Computed values

cyclo[C(CH2CH3)(SiCl)CHCHCHCH](ad) → C2H5C5H4(ad) + SiCl(ad) on CoSi2(111) (Si-terminated) by RPBE//rev-vdW-DF2 (remark: not checked against measurements) => energy change of the surface reaction, each species adsorbed on its own -0.53 eV
Langmuir–Hinshelwood step TaCl* + H* → Ta* + HCl* on Si-terminated TaSi2(10-12) by rev-vdW-DF2 (remark: this method puts whole depositions too far uphill) => energy change of the surface reaction, each species adsorbed on its own 2.71 eV
the reaction Ir(CH2CHCH2)2* → Ir(CH2CHCH2)* + CH2CHCH2* on Ir(211) by RPBE//rev-vdW-DF2 (remark: this method puts whole depositions too far uphill) => energy change of the surface reaction, each species adsorbed on its own -0.97 eV
the reaction CH3OH* → CH3* + OH* on Al/Co-terminated CoAl(110) by RPBE//rev-vdW-DF2 (remark: not checked against measurements) => energy change of the surface reaction, each species adsorbed on its own -0.79 eV
α-cristobalite SiO2(101) with 4.9 Si-H per nm², reaction Si-H* + MoOCl4 → Si-Cl* + MoHOCl3, 1.63 nm² cell by r2SCAN+rVV10 (remark: not checked against measurements) => ΔE, separated reactants → adsorbed products -0.68 eV, ΔEr for non-interacting reactants going to non-interacting products -0.34 eV, reaction energy for desorption of the gaseous product 0.34 eV
NH3(ads) → NH2(ads) + H(ads) on Mo(110) at a NH precoverage of 12.5 nm⁻², 1.12 nm² cell by r2SCAN+rVV10//rev-vdW-DF2 (remark: not checked against measurements) => energy change of the surface reaction, each species adsorbed on its own -0.50 eV
surface reaction cyclo[C(CHCH)CHCHCHCHCH](ads) → cyclo[C(CHC)CHCHCHCHCH](ads) + H(ads) on Ru(0001) by r2SCAN+rVV10//rev-vdW-DF2 (remark: not checked against measurements) => energy change of the surface reaction, each species adsorbed on its own -0.31 eV
CoF* -> Co* + F* on Co/Si-terminated CoSi (100) by rev-vdW-DF2 (remark: this method puts whole depositions too far uphill) => energy change of the surface reaction, each species adsorbed on its own 0.00 eV
pristine GaN(10-10), etch step *NH2 + *NH → *N + NH3(g) (NH3 forming from NH2 and a neighbouring NH; once the site has reacted with 3 HF), 0.99 nm² cell by RPBE//r2SCAN+rVV10 (remark: not checked against measurements; the initial surface may have a lower form) => reaction energy E_rxn with the separated products as the final state 3.09 eV, reaction energy (to the adsorbed products, before desorption) 2.17 eV
amorphous TiO2 surface with an OH density of 4.1 nm⁻², reaction Mo(MeCp)(CO)2(NO) → Mo(MeCp)(CO)(NO)* + CO (Mo(MeCp)(CO)2(NO) = dicarbonyl(methylcyclopentadienyl)(nitrosyl)molybdenum), 1.46 nm² cell by r2SCAN+rVV10 (remark: not checked against measurements; one patch of a glass that a learned potential made) => ΔE, separated reactants → adsorbed products 0.22 eV, ΔEr for non-interacting reactants going to non-interacting products 0.35 eV, overall reaction energy, separated reactants to separated products (annealed surface) 0.21 eV, reaction energy for desorption of the gaseous product 0.13 eV
SiCl2I* → SiClI* + Cl* on the Si-terminated NiSi2(111) surface by rev-vdW-DF2 (remark: not checked against measurements) => energy change of the surface reaction, each species adsorbed on its own -0.02 eV
otherwise H-covered 4H-SiC(0001), reaction CH3* → CH2* + H* (decomposition of an adsorbed fragment; the group's H moves to a surface Si atom that is two bonds from its site) at two neighbouring top atoms (Si-CH3 and bare Si), 0.98 nm² cell by rev-vdW-DF2//r2SCAN+rVV10 (remark: not checked against measurements) => energy of the products relative to the reactants 0.65 eV
a-MgAl2O4, reaction Mg-O + H2O → Mg-OH + H-O of one molecule with one Mg-O bond, at one 1.97 Å bond picked for a low transition state, with the attacked Mg bonded to 5 O, and the leaving O to 1 Al and 2 Mg at angles of 94° and 137° to the bond by rev-vdW-DF2 on r2SCAN+rVV10 geometries (remark: the same calculation in r2SCAN+rVV10 missed its lab check on reaction energies; a learned potential made the glass; other bonds change too; the search is unsure in glasses with a metal; the molecule falls apart with no barrier; the attacked bond doesn't fully break) => reaction energy relative to the gas-phase molecule and the pristine glass (negative = exothermic) -0.23 eV
bond scission step BH2N(C(CH3)(NCH(CH3)2))(CH(CH3)2)(a) → BHN(C(CH3)(NCH(CH3)2))(CH(CH3)2)(a) + H(a) on the Cu(111) facet by optB88-vdW//rev-vdW-DF2 (remark: not checked against measurements) => energy change of the surface reaction, each species adsorbed on its own 0.37 eV
reaction Al(CH3CH(CH2)CH3)(N(CH3)2)* → Al(N(CH3)2)* + CH3CH(CH2)CH3* on Al/Sc-terminated Al3Sc(111) by RPBE//rev-vdW-DF2 (remark: this method puts whole depositions too far uphill) => energy change of the surface reaction, each species adsorbed on its own 0.42 eV
the reaction SiHF* → SiH* + F* on Rh(111) by rev-vdW-DF2 (remark: not checked against measurements) => energy change of the surface reaction, each species adsorbed on its own 1.00 eV
H transfer from adsorbed CH3N to the Si/Ti-terminated C54-TiSi2(131) surface (unit cell with a < b < c) to give CH2N* and H* by rev-vdW-DF2 (remark: not checked against measurements) => energy change of the surface reaction, each species adsorbed on its own 0.34 eV
elementary step CH2N* → HCN* + H* on the Si-terminated (011) surface of MnP-type RhSi (axes b < a < c) by r2SCAN+rVV10//rev-vdW-DF2 (remark: not checked against measurements) => energy change of the surface reaction, each species adsorbed on its own 0.27 eV
Si0.5Ge0.5(100)(2×1) with one F per dimer atom, etch step (*Si)SiF3 + *Ge-F → *Si + *Ge + SiF4(g) (SiF4 leaving, with a neighbour's F; once the site has reacted with 2 F2), at a site where one Si atom starts bonded to F at 1.56, F at 1.59, F at 1.60, Si at 2.34 Å, 1.22 nm² cell by r2SCAN+rVV10 (remark: not checked against measurements; one random arrangement of the alloy) => ΔEr to the separated products at the best site found 0.12 eV, reaction energy to the adsorbed products, before desorption -0.22 eV
the reaction Ni(CH3CH(CH3)NCHCHNC(CH3)CH3)* → Ni* + CH3CH(CH3)NCHCHNC(CH3)CH3* on Ni/Si-terminated NiSi(111) by r2SCAN+rVV10//rev-vdW-DF2 (remark: this method puts whole depositions too far uphill; the surface itself rearranges) => energy change of the surface reaction, each species adsorbed on its own -0.28 eV
the reaction Al(N(CH3)2)3Cl* → Al(N(CH3)2)3* + Cl* on Al/Ni-terminated NiAl(110) by optB88-vdW//rev-vdW-DF2 (remark: this method puts whole depositions too far uphill) => energy change of the surface reaction, each species adsorbed on its own -0.04 eV
SiFCH3* ⟶ SiCH3* + F* at the Si-terminated (011) facet of IrSi (lattice constants b < a < c) by rev-vdW-DF2 (remark: not checked against measurements) => energy change of the surface reaction, each species adsorbed on its own 0.04 eV
reaction Mo((CH3)3CN)2(N(CH3)2)* → Mo((CH3)3CN)(N(CH3)2)* + (CH3)3CN* on Si-terminated tetragonal MoSi2(112) by r2SCAN+rVV10//rev-vdW-DF2 (remark: this method puts whole depositions too far uphill) => energy change of the surface reaction, each species adsorbed on its own -1.10 eV
the reaction TiCpCl3* → TiCl3* + (Cp)* on Al-terminated Al3Ti(110) by optB88-vdW//rev-vdW-DF2 (remark: this method puts whole depositions too far uphill) => energy change of the surface reaction, each species adsorbed on its own -0.25 eV
borophosphosilicate glass (Si28B6P4O75, B:P:Si = 3:2:14), reaction P-O + HF → P-F + H-O of one molecule with one P-O bond, at one 1.57 Å bond picked as typical, with the attacked P bonded to 4 O, and the leaving O to 1 P and 1 Si at an angle of 134° to the bond by rev-vdW-DF2 on r2SCAN+rVV10 geometries (remark: the same calculation in r2SCAN+rVV10 missed its lab check on reaction energies; the glass is a bond-switching model) => reaction energy relative to the gas-phase molecule and the pristine glass (negative = exothermic) -0.16 eV
reaction Ti(N(CH3)2)2Cp(NH)* → Ti(N(CH3)2)Cp(NH)* + N(CH3)2* on N/Ti-terminated TiN(100) by RPBE//rev-vdW-DF2 (remark: this method puts whole depositions too far uphill) => energy change of the surface reaction, each species adsorbed on its own -1.13 eV
uncovered amorphous HfO2 surface, ligand transfer O* + PCl3 → O-PCl2* + Cl*, which hands Cl to a top Hf atom (originally bonded to 5 O), 1.19 nm² cell by rev-vdW-DF2//r2SCAN+rVV10 (remark: not checked against measurements; one patch of a glass that a learned potential made) => reaction energy ΔEr from the isolated reactants to the product -2.53 eV, reaction energy from the separated reactants to the product, at the best site found -3.12 eV
organosilica glass (SiCOH) with Si:CH3 = 3:2 (model composition Si27C18O45H54), reaction Si-CH3 + NH3 → Si-NH2 + CH4 of one molecule with one Si-CH3 bond, at one 1.83 Å bond picked as typical, with the attacked Si bonded to 3 O and 1 C, and the leaving C to 3 H and 1 Si at angles of 108°, 111° and 113° to the bond by PBE0-D3(BJ) on r2SCAN+rVV10 geometries (remark: the same calculation in r2SCAN+rVV10 missed its lab check on reaction energies; the glass is a bond-switching model) => ΔEr (free gas + empty glass → reacted glass + free gaseous byproduct, < 0 if favorable) -0.73 eV
β-Si3N4(0001) with 6.0 Si-H and 6.0 NH per nm², reaction Si-H* + SiMe3(NMe2) → Si-NMe2* + SiHMe3 (SiMe3(NMe2) = (dimethylamino)trimethylsilane), 1.50 nm² cell by ωB97M-V//r2SCAN+rVV10 with a CCSD(T) cluster correction (remark: not checked against measurements) => ΔE, separated reactants → adsorbed products -0.73 eV, ΔEr for non-interacting reactants going to non-interacting products -0.24 eV, reaction energy for desorption of the gaseous product 0.50 eV
otherwise H-covered Si(001)-2×1, calculated in a cell of four dimers, reaction Cl* + H* → HCl(g) (recombinative desorption) at the two atoms of one dimer (Si-Cl and Si-H), 1.18 nm² cell by r2SCAN+rVV10 (remark: not checked against measurements) => energy change of reaction, final state = separated products 3.07 eV
bare W(110), reaction [C4H10O3P]H* + Hf(MeCp)2Me(OMe) → [C4H10O3P]Hf(MeCp)2(OMe)* + CH4 (Hf(MeCp)2Me(OMe) = methoxo(methyl)bis(methylcyclopentadienyl)hafnium) at a full inhibitor layer of butylphosphonic acid (bound by BuPO3H2 → PC4H10O3* + ½ H2; 5.4 per nm²), less one molecule per cell,, 1.48 nm² cell by r2SCAN+rVV10 (remark: not checked against measurements; a spectator ligand has slipped on or left its metal; the reference layer relaxed to a lower form) => ΔE, separated reactants → adsorbed products 0.47 eV, ΔEr for non-interacting reactants going to non-interacting products 0.35 eV
Ta(HBr)(NH2)Br(ads) → Ta(NH2)Br(ads) + HBr(ads) on ε-TaN(10-11) (N termination) by r2SCAN+rVV10//rev-vdW-DF2 (remark: this method puts whole depositions too far uphill) => energy change of the surface reaction, each species adsorbed on its own -0.45 eV